DFT (r2SCAN) gives LuIrO4 (P21/c) a volumetric mass density of 9.80 g/cm³, a formation energy ΔE_cp relative to the most competing phases of 82 meV/atom, a cohesive energy (E_coh) of 5.82 eV atom⁻¹ and a DOS(E_F) of 0.43 per eV per atom.
DFT (r2SCAN) gives NaLa2Os3O11 (Pn-3) a volumetric mass density of 8.40 g/cm³ and a cohesive energy (E_coh) of 5.78 eV atom⁻¹.
r2SCAN+U gives FeGaAlRhO6 (R3) a volumetric mass density of 5.97 g/cm³ and a formation energy ΔE_cp relative to the most competing phases of 53 meV/atom.
rev-vdW-DF2 predicts that GeTeSe (P21/m) has a volumetric mass density of 5.71 g/cm³ and a DOS(E_F) of 0.046 per eV per atom. Experimentally, GeTeSe (α) has a density of 5.6 g/cm³.
r2SCAN+U+rVV10 predicts that PbMnGeO4 (Pnma) has a volumetric mass density of 6.43 g/cm³ and a formation energy ΔE_cp relative to the most competing phases of 33 meV/atom.
DFT (r2SCAN) predicts that Mn2Be (I4/mcm) has a volumetric mass density of 5.63 g/cm³, a formation energy ΔE_cp relative to the most competing phases of 63 meV/atom, a cohesive energy (E_coh) of 3.48 eV atom⁻¹ and a DOS(E_F) of 0.34 per eV per atom.
DFT (r2SCAN) predicts that Mg3Mn2N4 (C2/m) has a volumetric mass density of 4.15 g/cm³, a formation energy ΔE_cp relative to the most competing phases of 24 meV/atom and a cohesive energy (E_coh) of 4.22 eV atom⁻¹.
DFT (r2SCAN) predicts that CuGeNbO5 (P21/c) (no spin) has a volumetric mass density of 5.05 g/cm³ and a cohesive energy (E_coh) of 5.55 eV atom⁻¹.
DFT (r2SCAN) gives ZrTa2Zn (P4/nmm) a volumetric mass density of 11.82 g/cm³, a formation energy ΔE_cp relative to the most competing phases of 15 meV/atom, a cohesive energy (E_coh) of 5.92 eV atom⁻¹ and a DOS(E_F) of 0.73 per eV per atom.
r2SCAN+rVV10 gives CuPtS2 (P-3m1) (treated as non-magnetic) a volumetric mass density of 8.44 g/cm³, a cohesive energy (E_coh) of 4.20 eV atom⁻¹ and a DOS(E_F) of 0.386 per eV per atom.
r2SCAN+rVV10 gives CuHfTaTe5 (P21/c) a volumetric mass density of 7.65 g/cm³, a formation energy ΔE_cp relative to the most competing phases of 34 meV/atom and a cohesive energy (E_coh) of 4.50 eV atom⁻¹.
r2SCAN+rVV10 gives Tl2SnS3 (Pnma) a volumetric mass density of 6.62 g/cm³, a formation energy ΔE_cp relative to the most competing phases of -15 meV/atom and a cohesive energy (E_coh) of 3.42 eV atom⁻¹. Experimentally, Tl2SnS3 (monoclinic, C2/m) has a density of 6.27 g/cm³.